Simulation summary

transition state of the gas-phase ligand exchange Ir(cod)Cp + Al(CH3)3 → Ir(CH3)(cod) + Al(CH3)2Cp, singlet path; cod: 1,5-cyclooctadiene by ωB97X-D3(BJ) → imaginary frequency ν‡ (absolute value) 72 cm^-1, length of the additional Ir-Al bond between the two reactants 2.37 Å, Mayer bond index of the additional Ir–Al bond joining the two reactants 0.64, net charge of the first reactant fragment from Hirshfeld population analysis 0.07 e
transition state of the gas-phase oxidative addition RhCp + HF → RhHCpF, on the singlet potential energy surface by ωB97X-D3(BJ) → imaginary frequency ν‡ (absolute value) 952 cm^-1, net charge of the first reactant fragment from Hirshfeld population analysis 0.21 e